Calculated properties

DFT-HSE06 run on CuCdHgAs2O8 in No. 1 (remark: doubtful: the cell and its end members may not have kept one structure) finished: enthalpy of mixing ΔH_mix from the P-1 end members CuCd2As2O8 and CuHg2As2O8 = 8.745 meV/atom